Calculated properties

Crystal  Space group  Method  ρ$_{calc}$ [g/cm³]  Nearest-neighbor distance averaged over all atoms [angstrom]  Cell length a [angstrom]  Unit-cell edge length b [angstrom]  c [angstrom]  Cell angle beta (conventional cell) [°]
diantimony pentaselenide (Sb$_2$Se$_5$)  C2/m  rev-vdW-DF2  5.388  2.654  13.26  3.866  8.711  118.2